First-principles data

gaseous B2Cl4, name: diboron tetrachloride by CCSD(T)//ωB97X-D3(BJ) (remark: not checked against measurements) -> vertical electron affinity (VEA) 0.19 eV, VDE (anion) 2.22 eV
gaseous AlBr, name: aluminium monobromide by CCSD(T)//ωB97X-D3(BJ) (remark: not checked against measurements) -> vertical electron affinity (VEA) 0.17 eV, adiabatic electron affinity 0.28 eV, VDE (anion) 0.38 eV
gaseous GaClI2, name: chlorodiiodogallium by B2GP-PLYP-D3(BJ)//ωB97X-D3(BJ) (remark: not checked against measurements; probably a little low, as the bonds to iodine come out too short) -> vertical electron affinity (VEA) 0.73 eV, VDE (anion) 2.97 eV
gaseous Mo(CO)2(CNMe), name: dicarbonyl(methyl isocyanide)molybdenum by ωB97M-V//ωB97X-D3(BJ) (remark: not checked against measurements) -> vertical electron affinity (VEA) 0.59 eV, adiabatic electron affinity 0.78 eV, VDE (anion) 0.94 eV
gaseous PbI3, name: lead triiodide by B2GP-PLYP-D3(BJ)//ωB97X-D3(BJ) (remark: not checked against measurements; probably a little low, as the bonds to iodine come out too short) -> vertical electron affinity (VEA) 3.67 eV, VDE (anion) 4.26 eV
gaseous ZrBr, name: zirconium monobromide by B2GP-PLYP-D3(BJ)//ωB97X-D3(BJ) (remark: not checked against measurements; a ground state's spin is unsure; spin-contaminated) -> vertical electron affinity (VEA) 1.06 eV, adiabatic electron affinity 1.13 eV
gaseous MoO2FCl, name: chlorofluorodioxomolybdenum by B2GP-PLYP-D3(BJ)//ωB97X-D3(BJ) (remark: not checked against measurements) -> vertical electron affinity (VEA) 1.21 eV, adiabatic electron affinity 2.12 eV, VDE (anion) 2.58 eV
gaseous AlClBr2, name: dibromochloroaluminium by PBE0-D3(BJ)//ωB97X-D3(BJ) (remark: not checked against measurements) -> vertical electron affinity (VEA) 0.33 eV, adiabatic electron affinity 1.57 eV, VDE (anion) 2.73 eV
gaseous Co(CO)2(NO)(OH2), name: aquadicarbonyl(nitrosyl)cobalt by PBE0-D3(BJ)//ωB97X-D3(BJ) (remark: not checked against measurements; not a one-electron transition, so may not be a spectrum's first strong band) -> vertical electron affinity (VEA) 0.52 eV
gaseous ZrI4, name: zirconium tetraiodide by B2GP-PLYP-D3(BJ)//ωB97X-D3(BJ) (remark: not checked against measurements; probably a little low, as the bonds to iodine come out too short) -> vertical electron affinity (VEA) 1.47 eV, VDE (anion) 1.95 eV
gaseous Ru(OH), name: hydroxoruthenium by B2GP-PLYP-D3(BJ)//ωB97X-D3(BJ) (remark: not checked against measurements; not a one-electron transition, so may not be a spectrum's first strong band) -> vertical electron affinity (VEA) 0.88 eV
gaseous NbI5, name: niobium pentaiodide by B2GP-PLYP-D3(BJ)//ωB97X-D3(BJ) (remark: not checked against measurements; probably a little low, as the bonds to iodine come out too short) -> vertical electron affinity (VEA) 2.89 eV, VDE (anion) 3.06 eV
gaseous RuI, name: ruthenium monoiodide by ωB97M-V//ωB97X-D3(BJ) (remark: not checked against measurements; probably a little low, as the bonds to iodine come out too short) -> vertical electron affinity (VEA) 1.31 eV
gaseous BaI, name: barium monoiodide by CCSD(T)//ωB97X-D3(BJ) (remark: not checked against measurements; the neutral has a lower form; probably a little low, as the bonds to iodine come out too short) -> vertical electron affinity (VEA) 1.06 eV
gaseous HfOI2, name: diiodooxohafnium by CCSD(T)//ωB97X-D3(BJ) (remark: not checked against measurements; probably a little low, as the bonds to iodine come out too short) -> vertical electron affinity (VEA) 2.11 eV, VDE (anion) 2.29 eV
gaseous VI4, name: vanadium tetraiodide by ωB97M-V//ωB97X-D3(BJ) (remark: not checked against measurements; unsure, as CCSD(T) disagrees; probably a little low, as the bonds to iodine come out too short) -> vertical electron affinity (VEA) 4.04 eV, VDE (anion) 4.62 eV